DFT results

| compound | case | theory | remark | mean bond distance around Rb [Å] | effective coordination number of Rb | mean bond distance around Nb [Å] | effective coordination number of Nb |
|---|---|---|---|---|---|---|---|
| ilmenite-structured RbNbO<sub>3</sub> | stress-free, space group R-3 | r²SCAN+rVV10 | not checked against measurements; the ilmenite-type cell's phonons weren't tested | 2.897 | 7.4 | 1.982 | 5.6 |